Computed values

Ni_4 on the (101) face of α-cristobalite SiO2, single silanol number 4.9 OH/nm² (lowest heaped or upright form) was studied in r²SCAN+rVV10 (remark: may include a change of the surface itself), where its smallest Ni-Ni separation within the cluster equals 2.21 Å, its minimum distance to surface O atoms equals 1.97 Å, its total Bader charge of the cluster equals 0.14 e, its total Hirshfeld spin moment of the cluster equals 2.3 Bohr magnetons and its metal–support adhesion energy of the whole cluster, with the free cluster held in its adsorbed shape (positive if bound) equals 2.06 eV.

Interstitial O next to interstitial O in alpha-Al2O3 (space group R-3c) (charge 0, atom: Al with 6 O at 1.80 to 2.10 Å, 1.8 Å from the defect) was studied in r²SCAN ΔSCF (remark: such values missed their lab check, which had only other elements), where its Al 2p binding energy shift with respect to the pristine bulk equals -0.43 eV, its initial-state contribution to the Al 2p core-level shift relative to the perfect crystal equals -0.43 eV and its final-state contribution to the Al 2p core-level shift relative to the perfect crystal equals 0.00 eV.